{"formula": "trigonal Ge₂InGaTe₅", "sg": "P3m1, trigonal", "xc": "rev-vdW-DF2", "energy of formation [eV/atom]": -0.15}
{"formula": "trigonal Al₆N₅P", "sg": "P3m1, trigonal", "case": "biaxially strained by +1% in the (0001) plane", "xc": "PBEsol", "density of states within about 0.4 eV of the Fermi level [states/eV per atom]": 0.062, "energy relative to the unstrained cell [meV/atom]": 2.317, "mean in-plane stress, positive in tension [GPa]": 3.025}
{"formula": "ScSb₃Se₂Te₄", "case": "freestanding sheet, uniaxial strain of +4.8% in the sheet plane, transverse to the shortest primitive vector", "xc": "PBE", "transverse strain in the plane [%]": -0.611}
{"formula": "inverse spinel Mg₂SnO₄", "sg": "Imma, orthorhombic", "xc": "HSE06@PBE", "calculated band gap [eV]": 4.42}
{"formula": "trigonal Ge₅C", "sg": "P3m1, trigonal", "xc": "GFN1-xTB (tight binding)", "volume [Å³/atom]": 20.6}
{"formula": "BaSrZr2O6", "sg": "Pmm2", "xc": "SevenNet-0 (machine-learned potential)", "lowest optical phonon at the zone centre (negative if imaginary) [cm⁻¹]": 46.83}
{"formula": "hcp Ge", "sg": "P6₃/mmc, hexagonal", "xc": "r2SCAN", "remark": "doubtful", "mean Fermi velocity [10⁵ m/s]": 14.28}
{"formula": "hexagonal ordered ScGa₀.₅Al₀.₅O₃", "sg": "P6̄m2, hexagonal", "case": "biaxially strained by -2% in the (0001) plane", "xc": "r2SCAN", "hole mass (harmonic mean over directions) [m_e]": 1.227}